Simulation summary

According to LAK + Landauer transport, an interstitial O impurity at the (1 -4 0)/(-10 -2 7) asymmetric Σ51 boundary, 48.9°, in bcc Mo (site at rank 76 of 121 in descending stability according to a machine-learned interatomic potential, solute atoms per area 0.81 nm⁻²) (remark: the same calculation in r2SCAN missed its lab check on pure metals' clean boundaries; the solute changed the boundary's structure) has a RA_doped − RA_clean of -0.030 fΩ m², an AR of 1.04 fΩ m², a mean electron reflectance with the (1 -4 0) grain as the incident side of 55.8 %, a mean electron reflectance with the (-10 -2 7) grain as the incident side of 53.7 % and a conductance per area from the Landauer formula of 0.5284 ×10¹⁵ S/m².
According to LAK + Landauer transport, H at the Σ5 (310)[001] symmetric tilt grain boundary in fcc Cu (interstitial occupancy, solute areal density of 4.95×10¹⁴ cm⁻²) (remark: the same calculation in r2SCAN missed its lab check on pure metals' clean boundaries; may not be converged) has a RA_doped − RA_clean of 0.123 fΩ m², an AR of 0.280 fΩ m², an average electron reflection coefficient of 24.2 % and a conductance per area from the Landauer formula of 0.8649 ×10¹⁵ S/m².